| crystal | space group | system | method | remark | result | experiment |
|---|---|---|---|---|---|---|
| NiV2O6 (nickel vanadium oxide) | P-1 | element: Ni | PBEsol+U+V (U and V by linear response) | - | band gap calculated with PBEsol+U+V 3.12 eV | - |
| Y2IrO6 (yttrium iridium oxide) | P212121 | - | DFT-r2SCAN | - | formation enthalpy -2.5 eV per atom | - |
| La2InO2 (lanthanum indium oxide) | I4/mmm | (107) slab | DFT-PBEsol | - | γ_surf 0.7 J m⁻² | - |
| Ru2VGe (ruthenium vanadium germanide) | Fm-3m | (111) slab | r²SCAN+rVV10 | - | γ_surf 2.6 J m⁻² | - |
| CdCu2SiTe2Se2(100) surface | C2 | - | r²SCAN+rVV10 | - | EA (semi-local DFT) 3.91 eV; semi-local DFT ionization potential (IP) 4.64 eV | - |
| CsNaS (cesium sodium sulfide) | P4/nmm | - | DFT-r2SCAN | - | formation energy E_f of the most favorable swap defect between two different elements 1.87 eV | - |
| CeNp3O8 (cerium neptunium oxide) | Cmmm | - | DFT-r2SCAN | - | density ρ 10.16 g/cc; energy relative to competing phases 0 meV/atom; cohesive energy per atom 7.02 eV per atom | - |
| intermetallic Ti2Ta4Al7 | R-3m | compare: mixture | DFT-PBEsol | - | volume V from the PBE functional revised for solids (PBEsol) 16.01 Å³/atom; PBEsol formation energy -0.286 eV per atom; maximum atomic moment m_max at the PBEsol level 0.00 μB | - |
| U2NiC3 (uranium nickel carbide) | Pnma | (103) slab | DFT-r2SCAN | - | γ_surf 1.9 J m⁻² | - |
| Ba3AlO5 (barium aluminum oxide) | Pnma | (011) slab | DFT-r2SCAN | - | valence band maximum below the vacuum level 3.8 eV | - |
| PtSbTe | Pbca | - | r²SCAN+rVV10 | - | shear modulus 33 GPa; Young modulus 89 GPa | - |
| Pd20Te7 | R-3 | - | DFT-r2SCAN | - | shear modulus 23 GPa; Young modulus 65 GPa | - |
| Cu7AgP8N16(101) surface | I-4 | - | DFT-PBEsol | may be polar | γ_surf 1.6 J m⁻² | - |
| NdMnO3 (neodymium manganese oxide) | Pnma | (100) slab | DFT-r2SCAN | - | γ_surf 1.1 J m⁻² | - |
| Cu3SiO4(110) surface | Cccm | - | r²SCAN+U+rVV10 | may be polar | γ_surf 0.9 J m⁻² | - |
| Cu3GeS4 | I-42m | - | r²SCAN+rVV10 | - | crystal elongation from the Wulff construction 1.03; ECS flatness 1; mean surface energy of the equilibrium morphology 0.76 J m⁻²; E_form (5 nm NP) -0.326 eV per atom; degree of sphericity of the equilibrium crystal habit 0.96; proportion of the equilibrium crystal habit covered by {001} faces 6 % | - |
| CrTi2O5 | P-1 | neutral O vacancy, O-rich | r²SCAN+U | - | E_form 5.8 eV | - |
| LiAsO3 | C2/c | - | r²SCAN+rVV10 | - | density ρ 3.81 g/cc; energy relative to competing phases 54 meV/atom; cohesive energy per atom 4.34 eV per atom | density = 3.66 g/cm³ (single crystal, pycnometry) |
| ordered Ag2Te0.5Se2.5 | P-1 | - | G0W0 with spin-orbit coupling | - | computed band gap 0.8 eV | - |
| AlO(HNO3)13(XeF2)16(NO3)2(OH)·H2O | Cm | - | DFT-HSE06 | - | computed band gap 0.0 eV | - |
| Ca3Cu12MgSn16O48 | Fmm2 | - | DFT-HSE06 | - | optical dielectric constant 4.21 | - |
| NiAl2O4 | Imma | (100) surface | DFT-r2SCAN | - | γ_surf 1.8 J m⁻² | - |
| Mg2Nb2O7 (magnesium niobium oxide) | C2/m | - | DFT-r2SCAN | - | bulk modulus B 110 GPa | - |
| intermetallic VRh4Pt4(411) surface | I4/mmm | - | DFT-r2SCAN | - | work function φ 5.0 eV | - |